Simulation summary

## beryllium telluride (BeTe) (No. 216), slip by 1/2[1-10] on (110)
PBEsol on r²SCAN geometries results
remark: not checked against measurements
unstable stacking fault energy γ_usf with relaxation only normal to the slip plane: 1362 mJ/m²

## Si (No. 227), slip by 1/2[1-10] on (111), on the shuffle plane, slip plane stretched equibiaxially by 2%
LDA on r²SCAN geometries results
remark: not checked against measurements
γus (normal and lateral relaxation): 1507 mJ/m²

## gallium antimonide (GaSb) (No. 216), slip by 1/6[11-2] on (111), glide set
HSE06 on r²SCAN geometries results
remark: not checked against measurements; the cell has little or no gap
unstable stacking fault energy γ_usf with relaxation only normal to the slip plane: 1137 mJ/m²
γ-surface energy at the full slip vector, atoms relaxed only perpendicular to the slip plane: 47.4 mJ/m²

## Be (P63/mmc), slip by 1/3[-1-123] on (11-22)
r2SCAN results
remark: not checked against measurements
γus (normal and lateral relaxation): 1932 mJ/m²
u_max/u_slip on the γ-line, relaxed both normal to the plane and sideways: 0.71

## aluminum arsenide (AlAs) (No. 216), slip by 1/6[11-2] on (111), glide set
PBEsol on r²SCAN geometries results
remark: not checked against measurements
unstable stacking fault energy γ_usf with relaxation only normal to the slip plane: 1297 mJ/m²
γ-surface energy at the full slip vector, atoms relaxed only perpendicular to the slip plane: 18.0 mJ/m²

## ruthenium silicide (RuSi) (No. 221), slip by [001] on (110)
LDA on r²SCAN geometries results
remark: not checked against measurements
unstable stacking fault energy γ_usf with relaxation only normal to the slip plane: 1417 mJ/m²

## ZnTe (F-43m), slip by 1/2[1-10] on (111), in the shuffle set, under 2% tensile biaxial strain in the plane
HSE06 on r²SCAN geometries results
remark: not checked against measurements
unstable stacking fault energy γ_usf with relaxation only normal to the slip plane: 768 mJ/m²

## zinc sulfide (ZnS) (No. 216), slip by 1/6[11-2] on (111), glide set, p-type, free carriers 2×10²⁰ /cm³
PBEsol on r²SCAN geometries results
remark: not checked against measurements
unstable stacking fault energy γ_usf with relaxation only normal to the slip plane: 778 mJ/m²
γ-surface energy at the full slip vector, atoms relaxed only perpendicular to the slip plane: 12.9 mJ/m²

## indium nitride (InN) (No. 186), slip by 1/3[-12-10] on (10-10), slip plane in the smaller of the interplanar spacings, 1.02 Å
PBEsol on r²SCAN geometries results
remark: not checked against measurements
γus (normal and lateral relaxation): 2085 mJ/m²

## Ti-Al compound TiAl (No. 123), slip by 1/2[1-10] on (111), 3% tensile strain normal to the plane, including the work done against the constant normal stress
PBEsol on r²SCAN geometries results
remark: not checked against measurements
γus (normal and lateral relaxation): 480 mJ/m²

## CdSe (P63mc), slip by 1/3[-12-10] on (10-10), between atomic planes 1.25 Å apart, between its closer planes
r2SCAN results
remark: not checked against measurements
unstable stacking fault energy γ_usf with relaxation only normal to the slip plane: 893 mJ/m²
normalized displacement at the GSFE curve maximum, with atoms relaxed only normal to the fault plane: 0.5
maximum restoring stress, relaxation along the plane normal only: 10.02 GPa

## cobalt silicide (CoSi₂) (No. 225), slip by [100] on (001), glide plane in the 1.33 Å interlayer gap
RPBE on r²SCAN geometries results
remark: not checked against measurements
unstable stacking fault energy γ_usf with relaxation only normal to the slip plane: 1750 mJ/m²

## Ge (No. 227), slip by 1/2[1-10] on (111), on the shuffle plane, slip plane compressed equibiaxially by 2%
LDA on r²SCAN geometries results
remark: not checked against measurements
unstable stacking fault energy γ_usf with relaxation only normal to the slip plane: 1137 mJ/m²

## platinum germanide (PtGe) (No. 62), slip by [010] on (001), interplanar spacing at the slip plane 1.07 Å, lattice parameters b < a < c
r2SCAN results
remark: not checked against measurements
unstable stacking fault energy γ_usf with relaxation only normal to the slip plane: 1362 mJ/m²
normalized displacement at the GSFE curve maximum, with atoms relaxed only normal to the fault plane: 0.5
maximum restoring stress, relaxation along the plane normal only: 13.72 GPa

## copper germanide (Cu₃Ge) (No. 59), slip by [010] on (001), 1.48 Å separation of the atomic planes across the slip cut, lattice constants a > c > b
RPBE on r²SCAN geometries results
remark: not checked against measurements
unstable stacking fault energy γ_usf with relaxation only normal to the slip plane: 1011 mJ/m²

## indium phosphide (InP) (No. 186), slip by 1/3[-1-123] on (11-22), glide plane in the 1.33 Å interlayer gap
r2SCAN results
remark: not checked against measurements
γus (normal and lateral relaxation): 1501 mJ/m²
u_max/u_slip on the γ-line, relaxed both normal to the plane and sideways: 0.75